Computed values

crystal  space group  case  method  result  measured
TiPt₅Cd₂  P4/mmm  -  r2SCAN  V/N 16.0 Å³/atom  -
PbIn2O4  Pnma  carriers: holes  HSE06 with spin-orbit coupling where it matters, at 300 K  density of states effective mass of holes calculated with the HSE06 hybrid functional 2.57 m_e  -
Sm₆TaO₁₂  R-3  -  derived from Berry phases for the Born charges (r2SCAN)  largest principal component of the Born dynamical charge on tantalum 7.24 e  -
BiMnO₃  Cc  -  r2SCAN+U  magnetization M 0.80 μ_B/atom  BiMnO3 (phase not stated): saturation moment per atom = 0.72 μB (polycrystal, bulk)
AgCoPtO4  Imma  -  r2SCAN  density 8.86 g/cm³; decomposition energy (negative if stable) 57 meV atom⁻¹; cohesive energy per atom 4.30 eV per atom  -
Ba3La2Ge2Se4  R-3m  -  r2SCAN+rVV10  density 5.62 g/cm³; density of states at the Fermi energy 0.27 per eV per atom  -
Sb₄Se₅S (301)  P2₁/m  -  r2SCAN+rVV10  surface energy 0.26 J m⁻²  -
Ba₅Ca₂Rh₃  Cmc2₁  -  r2SCAN  calculated electronic band gap 0.00 eV  -
AlN  P6422  -  r2SCAN  formation enthalpy -1.21 eV per atom  AlN (P63mc): formation enthalpy = -76.5 kcal/mol (298 K)
Cu₃SiS₄  I-42m  -  r2SCAN, from the optical spectrum  conduction-electron plasma energy 2.58 eV  -
Sc₃Au₃Sb₄  I-43d  temperature: 300, bands: hse06, carriers: holes, doping: 19  strained cells' levels (r2SCAN, without spin-orbit coupling)  hole deformation potential 0.6 eV  -
HBO₂ (10-2)  P2₁  -  r2SCAN  surface energy 0.30 J m⁻²  -
CaY₂S₃ (10-1)  C2/m  -  r2SCAN  work function 2.02 eV  -
AlSbO₄  I4₁md  -  r2SCAN  K0 222 GPa  -
Tl₄CaO₃  R-3m  -  r2SCAN  shear modulus of elasticity 14 GPa; modulus of elasticity 36 GPa  -
LiVO₂  C2/m  -  r2SCAN+U  calculated minimum direct band gap 1.46 eV  -
BaPbSi  Pmn21  -  r2SCAN  V/N 34.4 Å³/atom  -
LuRuSi3  P2/m  -  r2SCAN  calculated electronic band gap 0.00 eV  -
Cs₂GeCl₄  Cmcm  -  r2SCAN+rVV10  magnetization M 0.00 μ_B/atom  -
BaLaY₃Si₃O₁₃  P2₁  -  HSE06  lattice contribution to the a-axis thermal conductivity at 300 K (HSE06 + BTE) 1.45 W/m·K; lattice thermal conductivity κb at 300 K from HSE06 BTE calculations 1.40 W/m·K; κL along c at 300 K (HSE06, phonon BTE) 1.30 W/m·K; Λ at κ_cum/κL = 0.5 (HSE06 phonon BTE, 300 K) 10.3 nm; isotropic average of κl at 300 K in the absence of isotopic disorder (HSE06 Boltzmann transport calculation) 1.38 W/m·K; 4ph share of the total scattering rate of heat-carrying phonons at 300 K (HSE06 phonon BTE) 12.4 %  -
NaHf₅Al₄C₈  R-3m  -  r2SCAN  K0 162 GPa  -
Ca₃Ag₄I₁₀  P-1  -  r2SCAN  density 4.62 g/cm³; cohesive energy per atom 2.89 eV per atom  -
Be3PtTe4  P42/mmc  -  r2SCAN+rVV10  density 6.54 g/cm³; decomposition energy (negative if stable) 85 meV atom⁻¹; cohesive energy per atom 3.87 eV per atom  -
K₃La₂AsS₂  R-3m  -  r2SCAN+rVV10  formation enthalpy -1.55 eV per atom  -